At the PBEsol at r²SCAN's lattice level, a Naᵢ center in quartz (silicon dioxide) (No. 154) (charge +1, C1 but nearly C2 symmetry, atom: the defect's Na, with 6 O as neighbours) shows a single-atom (Einstein) wavenumber (stiffest axis, with all other atoms held) of 385 cm-1.
According to HSE06, the Ge(Ga)–Fe(Ga) complex in beta-gallium(III) oxide (No. 12) (charge 0, spin 2, on the Ga site with 4 O at a mean 1.84 Å and the Ga site with 6 O at a mean 2.00 Å, about C1 symmetry, nucleus: O with 3 Ga at 1.84 to 2.02 Å and 1 Fe at 2.19 Å, 2.19 Å from the atom with the most spin) has a principal ¹⁷O hyperfine value (smallest in size) of -7.71 MHz, a principal ¹⁷O hyperfine value (middle in size) of -8.24 MHz, a principal ¹⁷O hyperfine value (largest in size) of -13.6 MHz and a core-polarization part of the isotropic ¹⁷O hyperfine coupling of 0.91 MHz.
According to PBEsol on r²SCAN geometries, the Ga primary knock-on atom (PKA) in GaN (gallium(III) nitride) (No. 186) (wurtzite structure, bonded to 4 N, 192-atom cell at 0 K, kicked about 3° off the line of one of its bonds, towards that neighbour, 3° from pointing at a bonded neighbour, 108° from the c axis, on a line that passes 0.1 Å from the N atom 1.9 Å ahead, one trajectory after a recoil of 27.1 eV) (remark: not checked against measurements) has an energy stored in the relaxed damage of 13.06 eV.
According to r²SCAN+rVV10, the ligand transfer F* + GeCl4 → Cl* + GeFCl3, which hands Cl to a top La atom (originally bonded to 9 F) on LaF₃ (0001) (1.33 nm² cell) (remark: other bonds change too) has a zero-point correction to the adsorption energy before reaction of 0.03 eV and a zero-point correction to the reaction energy (from the separated reactants to the separated products) of 0.01 eV.
At the r²SCAN level, a Zn atom (bonded to 4 O; 3.13 Å from the defect) at an O vacancy holding one H (charge -1; as H on metal; the missing O was bonded to 1 Ga and 3 Zn; nearest metals Ga at 1.8 Å, Zn at 2.1 Å, Zn at 2.2 Å, Zn at 2.8 Å and Zn at 3.2 Å) in a-GaZnO (Ga:Zn = 1:2) (remark: such values missed their lab check; a learned potential made the glass; metals trap two of the electrons, and in HSE06 such forms are almost never as stable as charge +1; the sign means little, as η is near 1) shows a quadrupole coupling C_Q of ⁶⁷Zn of -18.3 MHz and a field-gradient asymmetry η of 0.97.
At the HSE06 (relaxed in HSE06) level, oxygen interstitial (O_i) in a-InGaZnO₄ quenched at a rate of 270 K/ps (at a site where it rests at charge 0 as a peroxide ion, with O bonded to Zn at 2.00 Å, In at 2.09 Å, and O bonded to In at 2.12 Å, Zn at 2.27 Å, Zn at 2.32 Å) (remark: a learned potential made the glass; not checked against measurements, and a related check on crystals missed; one site in one model; includes a lasting rearrangement of the glass) shows a transition level below conduction band (-1/-2) of 1.17 eV, a transition level above valence band (0/-2) of 1.03 eV and a transition level above valence band (-1/-2) of 1.17 eV.
According to r²SCAN molecular dynamics, the recoil ejection of HfBr from the surface of hydroxylated monoclinic HfO₂(1̄11) surface carrying 2.3 terminal and 2.3 bridging OH per nm², modified by Br substitution of OH at 3.1 per nm² (kick along the outward normal to the group HfBr as a whole with ligands that it shared with its neighbours, which has 5 Hf-O, 1 Hf-Br and 1 Br-Hf bonds to the surface and whose Hf lies 2.05 Å below the highest atom, 1.31 nm² cell at 0 K, one trajectory after a recoil of 23.82 eV, the departing fragment being the kicked atoms with any ligands that hung on them, less any that have broken away) has a rise of the departing fragment (at 127.3 fs) of 3.50 Å, a rise of the departing fragment (at 182.8 fs) of 4.01 Å, a rise of the departing fragment (at 238.3 fs) of 4.51 Å and a rise of the departing fragment (at 284.8 fs) of 5.01 Å.
At the transition-state theory with Eckart tunneling on PW6B95-D3(BJ)//ωB97X-D3(BJ) level, the gas-phase ligand exchange Cu(P(CH3)3)(acac) + AlCl3 → Cu(P(CH3)3)Cl + Al(acac)Cl2 (acac: acetylacetonate) (remark: not checked against measurements; in ωB97M-V at 300 °C it's limited by collisions, so only an upper bound; a lower saddle may exist; overstated, as the saddle lies below the reactants) shows a log10 of the rate constant in cm³ molecule⁻¹ s⁻¹ (100 °C, high-pressure limit) of -9.6, a log10 of the rate constant in cm³ molecule⁻¹ s⁻¹ (200 °C, high-pressure limit) of -9.6, a log10 of the rate constant in cm³ molecule⁻¹ s⁻¹ (300 °C, high-pressure limit) of -9.5 and a log10 of the rate constant in cm³ molecule⁻¹ s⁻¹ (400 °C, high-pressure limit) of -9.5.